DFT-PBEsol run on tetragonal Ca2Pd4As3 [I-4m2], (114) slab finished: electron work function = 4.25 eV
the study of a defect in HSE06 (with r²SCAN's lattice and size correction) run on ZnAl2GeN4 [I-42m], As on Al's site finished: E_C − E_D (HSE06) = 1.14 eV, HSE06 trap depth of the deepest defect level, relative to the nearest band edge = 1.14 eV
DFT-r2SCAN run on DyPtAs [P63/mmc], (10-14) surface finished: molecular CO2 adsorption energy (DFT, r2SCAN) = -2.02 eV
DFT-HSE06 run on orthorhombic CaMg28Cr2SnO32 [Fmm2] finished: ΔE_f = -2.60 eV atom⁻¹